Computed values

crystal	space group	theory	result
Ba1 Ca1 O8 Sn3	Cm	r2SCAN	conduction-band effective mass 0.37 m₀
Au1 Pt2	P-3m1	PBEsol	V/N 16 Å³/atom
YGaTe2	Amm2	HSE06	conduction-band effective mass 0.12 m₀
Al1 P1 S1 Zn1	R3m	PBEsol	V/N 20 Å³/atom